Calculated properties

Formula	Space group	experiment	Theory	Formation energy [eV per atom]
tetragonal Li2BaBi2	P4/nmm, No. 129	-	r²SCAN+rVV10	-0.83
cubic SrMoO3	-	formation enthalpy = -295.6 kcal/mol (298 K)	r²SCAN	-2.64
monoclinic BaPt2Ga2	P2_1/c, No. 14	-	r²SCAN	-0.92
cubic PdHg	P2_13, No. 198	PdHg (P4/mmm): formation enthalpy = -11.3 kcal/mol, or -0.245 eV/atom	r²SCAN	-0.15
wurtz-stannite Cu2HgSiS4	-	-	HSE	-0.53
rhombohedral CaZr(BO3)2	R-3, No. 148	-	r²SCAN+rVV10	-3.21
orthorhombic HfCuAl	Amm2, No. 38	-	r²SCAN	-0.39
tetragonal Ga2BiTe	P4/mmm, No. 123	-	GGA-PBEsol	-0.05